DFT results

Calculations on V10Mn (C2/m) with r2SCAN meta-GGA yield a net magnetic moment of 0.00 μB/atom.